crystal; space group; system; theory; result
LiMg6GaO8; P4/mmm; -; GGA-PBE; "lattice parameter along the a axis 4.233 Å; c lattice constant 8.490 Å"
NiRu3Al4; Im-3m; Co incorporated on the Ni sublattice, 1 in 4; GGA-PBEsol; "lattice parameter along the a axis 5.899 Å; mean dopant-site bond length (CN = 8) 2.529 Å; relative change in volume per atom -0.117 %"